{"formula": "CuZnRu₂Sc₈", "sg": "#139", "xc": "r2SCAN", "remark": "doubtful: it includes the strain energy of another functional's geometry", "enthalpy of formation [eV/atom]": -0.34}